First-principles data

Formula & Space group & System & Functional & Result \\
\hline
NbMo₂C & Cmcm & - & PET-MAD-S 1.6 (machine-learned potential) & lowest zone-center optical phonon frequency (negative if imaginary) 125.9 cm-1 \\
Fe₂Co & P3̄m1 & +3% (0001) biaxial strain & DFT (PBEsol) & lowest zone-center optical phonon frequency (negative if imaginary) 190.0 cm-1 \\
CsCuCl₂ & R3̄m & - & DFT (PBEsol) & lowest zone-center optical phonon frequency (negative if imaginary) 58.85 cm-1 \\
Fr2NaGaCl5F & I4mm & +3.6% shear strain between [110] and [001] & r2SCAN meta-GGA & lowest zone-center optical phonon frequency (negative if imaginary) 25.83 cm-1; mean electronic dielectric constant ε∞ 2.827; long-wavelength index of refraction (isotropic average) 1.681 \\
Sc3Pb & Pm-3m & - & r2SCAN meta-GGA & lowest zone-center optical phonon frequency (negative if imaginary) 124.3 cm-1 \\
Al₂Ir & C2/m & - & DFT (PBEsol) & lowest zone-center optical phonon frequency (negative if imaginary) 62.41 cm-1; electron-phonon interaction constant lambda 0.585; conduction-electron mean free path at 300 K 5.184 nm \\
ScCu4Cd & F-43m & +1.2% biaxial strain in the (110) plane & PET-MAD-S 1.6 (machine-learned potential) & lowest zone-center optical phonon frequency (negative if imaginary) 114.5 cm-1 \\
CaCd₃O₄ & Pmmm & - & MACE-MPA-0 (machine-learned potential) & lowest zone-center optical phonon frequency (negative if imaginary) 87.83 cm-1 \\
anti-CdI2-type dititanium oxide & - & +2% strain along the [11̄00] axis, no transverse cell relaxation & r2SCAN meta-GGA & lowest zone-center optical phonon frequency (negative if imaginary) 159.7 cm-1 \\
ordered Cs₀.₅RbNa₁.₅Sb & R3̄m & - & MACE-MPA-0 (machine-learned potential) & lowest zone-center optical phonon frequency (negative if imaginary) 16.14 cm-1 \\
HfNbGaC & P3̄m1 & - & HSE06 hybrid DFT & lowest zone-center optical phonon frequency (negative if imaginary) 68.13 cm-1 \\
CaInCrF₆ & P312 & - & r2SCAN meta-GGA & lowest zone-center optical phonon frequency (negative if imaginary) 45.44 cm-1 \\
TlMgScCl₆ & P312 & - & PET-OMat-S (machine-learned potential) & lowest zone-center optical phonon frequency (negative if imaginary) 35.33 cm-1 \\
Ti₄SiC₂Sb & P6̄m2 & - & SevenNet-l3i5 (machine-learned potential) & lowest zone-center optical phonon frequency (negative if imaginary) 79.18 cm-1 \\
HfCo₂Ag & P4/mmm & at the lattice parameters of HfCo₂Cu & PET-OMat-S (machine-learned potential) & lowest zone-center optical phonon frequency (negative if imaginary) 128.3 cm-1 \\
Cs₂Sr₂PBi & P4mm & +3% (100) biaxial strain & r2SCAN meta-GGA & lowest zone-center optical phonon frequency (negative if imaginary) 18.82 cm-1 \\
Be₃Zn₂SeTe₄ & R3m & - & DFT (PBEsol) & lowest zone-center optical phonon frequency (negative if imaginary) 37.20 cm-1 \\
InGa₃Al₂Sb₆ & Cm & - & r2SCAN meta-GGA & lowest zone-center optical phonon frequency (negative if imaginary) 36.57 cm-1 \\
Na₃InP₂ & Ibam & -1% (001) biaxial strain & r2SCAN meta-GGA & lowest zone-center optical phonon frequency (negative if imaginary) -26.00 cm-1; mean electronic dielectric constant ε∞ 6.638; long-wavelength index of refraction (isotropic average) 2.576 \\
Ta₂WMo₂C₅ & P3m1 & - & PET-OMat-S (machine-learned potential) & lowest zone-center optical phonon frequency (negative if imaginary) 77.16 cm-1 \\
LiAgGa₂Se₃Te & P1 & at the lattice parameters of LiAgAl₂Se₃Te & DFT (PBEsol) & lowest zone-center optical phonon frequency (negative if imaginary) 38.58 cm-1 \\
AcBr₂I & Cmcm & - & DFT (PBEsol) & lowest zone-center optical phonon frequency (negative if imaginary) 40.99 cm-1; mean electronic dielectric constant ε∞ 4.930; long-wavelength index of refraction (isotropic average) 2.220 \\
ordered AgIn₀.₅Ga₀.₅SeTe & C2 & +3% (001) biaxial strain & r2SCAN meta-GGA & lowest zone-center optical phonon frequency (negative if imaginary) 21.32 cm-1 \\
WCu₂In & P4/mmm & - & DFT (PBEsol) & lowest zone-center optical phonon frequency (negative if imaginary) 89.30 cm-1 \\